Computed values

The recoil ejection of Cu from the surface of (111)-oriented copper with 9.1 × 10¹⁴ oxygen atoms/cm² added to its bare surface (kick along the outward normal to Cu, 6 Cu-Cu and 2 Cu-O bonds to the surface, 0.75 Å below the highest atom, 0.66 nm² cell at 0 K, one trajectory at 7.825 eV recoil) was studied in r²SCAN molecular dynamics (remark: may be off, as the trajectory didn't conserve energy well), where its force pulling the Cu back (at 108.06 fs) equals 0.63 eV/Å, its force pulling the Cu back (at 135.06 fs) equals 0.42 eV/Å and its force pulling the Cu back (at 162.06 fs) equals 0.10 eV/Å.